an isolated neutral Ti–Tc atom pair (lowest state found, E_int/V_nn, with V_nn the nuclear repulsion energy) was studied in scalar-relativistic r2SCAN (remark: not checked against measurements), where its φ(r = 0.25 Å) equals 0.180, its φ(r = 0.3 Å) equals 0.144, its φ(r = 0.35 Å) equals 0.112, its φ(r = 0.4 Å) equals 0.0891, its φ(r = 0.45 Å) equals 0.0721 and its φ(r = 0.5 Å) equals 0.0589.
Within scalar-relativistic r2SCAN, an isolated neutral Be–O atom pair (lowest state found, E_int/V_nn, with V_nn the nuclear repulsion energy) (remark: not checked against measurements) is found to have a φ(r = 0.6 Å) of 0.0810, a φ(r = 0.7 Å) of 0.0533, a φ(r = 0.8 Å) of 0.0302, a φ(r = 0.9 Å) of 0.0128, a φ(r = 1 Å) of 0.000850 and a φ(r = 1.1 Å) of -0.00688.
an isolated neutral Ar–Te atom pair (lowest state found, E_int/V_nn, with V_nn the nuclear repulsion energy) was studied in scalar-relativistic r2SCAN (remark: not checked against measurements), where its φ(r = 0.6 Å) equals 0.0440, its φ(r = 0.7 Å) equals 0.0307, its φ(r = 0.8 Å) equals 0.0222, its φ(r = 0.9 Å) equals 0.0166, its φ(r = 1 Å) equals 0.0126 and its φ(r = 1.1 Å) equals 0.00954.
Within scalar-relativistic r2SCAN, an isolated neutral As–Kr atom pair (lowest state found, E_int/V_nn, with V_nn the nuclear repulsion energy) (remark: not checked against measurements) is found to have a φ(r = 2.2 Å) of 0.000307, a φ(r = 2.4 Å) of 0.000254, a φ(r = 2.6 Å) of 0.000154, a φ(r = 2.8 Å) of 9.05e-05, a φ(r = 3 Å) of 5.15e-05 and a φ(r = 3.25 Å) of 2.37e-05.
Within scalar-relativistic r2SCAN, an isolated neutral H–Hg atom pair (lowest state found, E_int/V_nn, with V_nn the nuclear repulsion energy) (remark: not checked against measurements) is found to have a φ(r = 0.7 Å) of 0.0274, a φ(r = 0.8 Å) of 0.0185, a φ(r = 0.9 Å) of 0.0124, a φ(r = 1 Å) of 0.00806, a φ(r = 1.1 Å) of 0.00496 and a φ(r = 1.2 Å) of 0.00278.
an isolated neutral Li–Tl atom pair (lowest state found, E_int/V_nn, with V_nn the nuclear repulsion energy) was studied in scalar-relativistic r2SCAN (remark: not checked against measurements; lacks spin-orbit coupling, which matters here), where its φ(r = 2.2 Å) equals -0.000150 and its φ(r = 2.4 Å) equals -0.000410.
an isolated neutral Si–Mn atom pair (lowest state found, E_int/V_nn, with V_nn the nuclear repulsion energy) was studied in scalar-relativistic r2SCAN (remark: not checked against measurements), where its φ(r = 1 Å) equals 0.0119, its φ(r = 1.1 Å) equals 0.00811, its φ(r = 1.2 Å) equals 0.00563, its φ(r = 1.3 Å) equals 0.00385, its φ(r = 1.4 Å) equals 0.00253 and its φ(r = 1.5 Å) equals 0.00153.
an isolated neutral Fe–Sn atom pair (lowest state found, E_int/V_nn, with V_nn the nuclear repulsion energy) was studied in scalar-relativistic r2SCAN (remark: not checked against measurements), where its φ(r = 2.2 Å) equals -0.000211.